Calculations on Cu on Mo's site in 2H-MoSe2 in P63/mmc with r²SCAN+rVV10 yield a Bader charge of the Cu atom (defect charge +1) of 0.47 e, a Bader charge of the Cu atom (defect charge 0) of 0.48 e, a Bader charge of the Cu atom (defect charge -1) of 0.48 e and a Bader charge of the Cu atom (defect charge -2) of 0.48 e.
With r²SCAN+rVV10, we obtain for a top Cu atom (originally bonded to 3 Cl) carrying 1 tfac (the surface has 1 Cl fewer; tfac = trifluoroacetylacetonate) on CuCl(110) (1.60 nm^2 surface supercell) (remark: the whole slab distorted, so it may not be the real surface) a Bader charge of the Cu atom of 0.69 e, a total Bader charge of the ligands of -0.81 e, an outward displacement of the Cu atom of -0.10 Å, a length of the Cu atom's shortest bond to the surface of 2.23 Å and a number of the Cu atom's remaining bonds to the surface of 2.